Computed values

rev-vdW-DF2 predicts that Nb-doped Cu(110) (one substitutional Nb in the topmost layer) has a height of Nb relative to the top atomic plane of the clean surface of 0.18 angstrom, a Nb displacement from the ideal lattice site of 0.18 angstrom, a d_min(Nb–Cu) of 2.59 angstrom, a Nb Bader charge of 0.81 e and a maximum displacement of the host atoms of 0.05 angstrom.